Computed values

VZrSe$_{4}$ (Pc) by GGA-PBEsol -> lattice parameter along the a axis 6.242 Å, b 6.325 Å, lattice constant c 6.546 Å, mass density 5.967 g/cc, average nearest-neighbour interatomic distance 2.523 Å, conventional unit-cell parameter β 99.41 deg
Pt4GeSi3 (Pm) by GGA-PBEsol -> lattice parameter along the a axis 5.637 Å, b 3.618 Å, lattice constant c 5.992 Å, mass density 12.74 g/cc, average nearest-neighbour interatomic distance 2.435 Å, conventional unit-cell parameter β 90.13 deg
Mo$_{3}$WS$_{2}$Te$_{6}$ (P-6m2) by rev-vdW-DF2 -> lattice parameter along the a axis 3.440 Å, lattice constant c 27.29 Å, mass density 7.731 g/cc, average nearest-neighbour interatomic distance 2.635 Å
Sn$_{3}$Ag$_{5}$Ni$_{4}$ (P3m1) by GGA-PBEsol -> lattice parameter along the a axis 4.423 Å, lattice constant c 11.05 Å, mass density 10.03 g/cc, average nearest-neighbour interatomic distance 2.619 Å, minimum first-shell distance around Ag 2.599 Å, largest Ag–ligand distance in the first coordination shell 3.474 Å